Simulation summary

formula & space group & functional & remark & result \\
\hline
tetragonal KAuSe2 & P4/mbm & HSE06 with spin–orbit coupling & - & undoped carriers of each sign (900 K) 2.2e+16 per cm³ \\
SrPt3Al2 & P6/mmm & HSE06 with spin–orbit coupling & - & undoped carriers of each sign (300 K) 7.2e+21 per cm³; undoped carriers of each sign (600 K) 7.3e+21 per cm³; undoped carriers of each sign (900 K) 7.4e+21 per cm³ \\
tetragonal CdBe4Te5 & I-4m2 & r2SCAN with spin–orbit coupling & - & undoped carriers of each sign (900 K) 5.2e+14 per cm³ \\
monoclinic Cu2SiS3 & - & r2SCAN with spin–orbit coupling & The undoped crystal's own electrons and holes change the coefficient by 10 μV/K or more up to 10¹⁹ per cm³ at 900 K, and the second set's often at heavier doping and lower temperature too. Those values hang on the gap, and on giving electrons and holes the same relaxation time. r2SCAN usually makes a gap too narrow. HSE06 gives these bands a gap of 1.75 eV & undoped carriers of each sign (600 K) 1.1e+16 per cm³; undoped carriers of each sign (900 K) 6.1e+17 per cm³ \\
rhombohedral ordered Mg0.2Cd0.8Te & R3m & HSE06 with spin–orbit coupling & - & undoped carriers of each sign (900 K) 1.5e+15 per cm³ \\
tetragonal Be2SnSiP4 & I-4 & HSE06 with spin–orbit coupling & - & undoped carriers of each sign (900 K) 2.3e+15 per cm³ \\
ZrSe2S & P21/m & r2SCAN with spin–orbit coupling & The undoped crystal's own electrons and holes change the coefficient by 10 μV/K or more up to 10¹⁸ per cm³ at 600 K and up to 10¹⁹ at 900 K, and the second set's often at heavier doping and lower temperature too. Those values, of which some even have their sign reversed, hang on the gap, and on giving electrons and holes the same relaxation time. r2SCAN usually makes a gap too narrow. HSE06 gives these bands a gap of 1.25 eV & undoped carriers of each sign (600 K) 1.4e+17 per cm³; undoped carriers of each sign (900 K) 3e+18 per cm³ \\
hexagonal NaBaBi & P-62m & HSE06 with spin–orbit coupling & - & undoped carriers of each sign (300 K) 1.6e+14 per cm³; undoped carriers of each sign (600 K) 6.6e+16 per cm³; undoped carriers of each sign (900 K) 8e+17 per cm³ \\